crystal & space group & system & method & substitution energy E$_{sub}$ [eV] \\
\hline
Mn$_2$CoNiSb$_2$ & No. 160 & Bi$_{Sb}$ (next to 3 Co and 1 Ni), substitution level 1/8 & PBEsol & 1.0 \\